First-principles data

Calculations on an In atom (neighbours O at 2.11, 2.17, 2.25, 2.25 and 2.38 Å; H at 1.87 Å; nearest metal In at 3.23 Å; 1.8 Å from the defect) at an O vacancy holding one H (charge -1; as H on metal; the missing O was bonded to 4 In; nearest metals In at 1.8 Å, In at 2.0 Å, In at 2.6 Å, In at 2.8 Å and In at 3.4 Å) in amorphous mixed oxide of indium, gallium and zinc in the atomic proportions 4:1:1 with LAK on r²SCAN geometries (remark: such values missed their lab check, which had only other elements; a learned potential made the glass; it may ionize in a larger cell; metals trap two of the electrons, and in HSE06 such forms are almost never as stable as charge +1) yield a quadrupole coupling C_Q of ¹¹⁵In of -249 MHz and a field-gradient asymmetry η of 0.11.

Calculations on an In atom (bonded to 4 O; 2.48 Å from the defect) at interstitial H (charge +1; as a hydroxyl; nearest metals Zn at 2.4 Å, In at 2.5 Å, In at 2.7 Å, In at 2.7 Å and Zn at 3.6 Å) in low-density amorphous InGaZnO₄ (5.24 g/cm³) with r2SCAN meta-GGA (remark: such values missed their lab check, which had only other elements; a learned potential made the glass) yield a quadrupole coupling C_Q of ¹¹⁵In of 287 MHz and a field-gradient asymmetry η of 0.45.

Calculations on an In atom (bonded to 6 O at 2.07 to 2.59 Å) in amorphous In-Ga oxide (In:Ga = 3:1) (defect-free, quenched sample 1) with r2SCAN meta-GGA (remark: such values missed their lab check, which had only other elements; a learned potential made the glass) yield a quadrupole coupling C_Q of ¹¹⁵In of 289 MHz and a field-gradient asymmetry η of 0.38.

Calculations on an In atom (with a share of the trapped electrons; neighbours O at 2.12, 2.12, 2.17 and 2.21 Å; nearest metal Ga at 2.83 Å; 1.94 Å from the defect) at an O vacancy (charge 0; the missing O was bonded to 1 In, 2 Ga and 1 Zn; nearest metals Ga at 1.5 Å, In at 1.9 Å, Zn at 2.0 Å, Ga at 2.4 Å and In at 3.2 Å) in amorphous In-Ga-Zn oxide (In:Ga:Zn = 2:1:3) with r2SCAN meta-GGA (remark: such values missed their lab check, which had only other elements; a learned potential made the glass) yield a quadrupole coupling C_Q of ¹¹⁵In of 197 MHz and a field-gradient asymmetry η of 0.40.

With LAK on r²SCAN geometries, we obtain for an In atom (bonded to 5 O at 2.09 to 2.25 Å) in amorphous mixed oxide of indium, gallium and zinc in the atomic proportions 3:1:1 (quenched structure 3, no defects) (remark: such values missed their lab check, which had only other elements; a learned potential made the glass) a quadrupole coupling C_Q of ¹¹⁵In of -189 MHz.

With HSE06 on r²SCAN geometries, we obtain for an In atom (bonded to 6 O; 3.24 Å from the defect) at interstitial H (charge +1; as a hydroxyl; nearest metals Ga at 2.5 Å, Ga at 2.5 Å, In at 2.6 Å, Ga at 2.7 Å and In at 3.1 Å) in amorphous In-Ga-Zn oxide (In:Ga:Zn = 2:2:1) (remark: such values missed their lab check, which had only other elements; a learned potential made the glass) a quadrupole coupling C_Q of ¹¹⁵In of -247 MHz.

With r²SCAN with semicore states, we obtain for an In atom (bonded to 6 O at 2.03 to 2.41 Å) in a-InGaO (In:Ga = 1:1) (quenched structure 1, no defects) (remark: such values missed their lab check, which had only other elements; a learned potential made the glass) a quadrupole coupling C_Q of ¹¹⁵In of -318 MHz.

With HSE06 on r²SCAN geometries, we obtain for an In atom (bonded to 6 O; 3.38 Å from the defect) at an O vacancy (charge +2; the missing O was bonded to 4 In; nearest metals In at 2.1 Å, In at 2.3 Å, In at 2.3 Å, In at 2.6 Å and Zn at 3.0 Å) in a-InZnO (In:Zn = 1:1) (remark: such values missed their lab check, which had only other elements; a learned potential made the glass) a quadrupole coupling C_Q of ¹¹⁵In of 130 MHz.